According to r2SCAN, the (111) surface of Rb2NdP5O15 (space group Cc) has a γ_surf of 0.71 J/m².
At the r2SCAN level, the (211) surface of YNi4Ge2 (space group P42/mnm) (no spin) shows a γ_surf of 1.58 J/m².